Computed values

Q: What does r2SCAN meta-GGA give for an In atom (bonded to 5 O; 3.74 Å from the defect) at an O vacancy holding one H (charge -1; as H on metal; the missing O was bonded to 2 In and 1 Zn; nearest metals In at 1.8 Å, In at 1.8 Å, Zn at 2.0 Å, Ga at 3.0 Å and Ga at 3.4 Å) in InGaZnO4 quenched into the amorphous state at 3 K ps⁻¹ (remark: not checked against measurements; a learned potential made the glass; metals trap two of the electrons, and in HSE06 such forms are almost never as stable as charge +1; without the cell's charged background, about 0.2 eV higher per unit of positive charge; with the core hole its sign may differ)?
A: The In 1s binding energy shift in the initial-state approximation, relative to the In mean in the pristine film is -0.29 eV and the In 1s binding energy shift in the initial-state approximation, relative to the same atom without the defect is -0.09 eV.

Q: What does r2SCAN meta-GGA give for an In atom (bonded to 6 O; to 5 O without the defect; 2.68 Å from the defect) at interstitial H (charge -1; as a hydroxyl; nearest metals Zn at 2.4 Å, Zn at 2.4 Å, In at 2.6 Å, In at 2.7 Å and In at 2.9 Å) in amorphous InGaZnO_x (In/Ga/Zn molar ratio 3/1/2) (remark: not checked against measurements; a learned potential made the glass; the structure isn't a minimum in HSE06; it may ionize in a larger cell; metals trap two of the electrons, and in HSE06 such forms are almost never as stable as charge +1; includes a lasting rearrangement of the glass; without the cell's charged background, about 0.2 eV higher per unit of positive charge; with the core hole its sign may differ)?
A: The In 1s binding energy shift in the initial-state approximation, relative to the In mean in the pristine film is -0.05 eV and the In 1s binding energy shift in the initial-state approximation, relative to the same atom without the defect is -0.34 eV.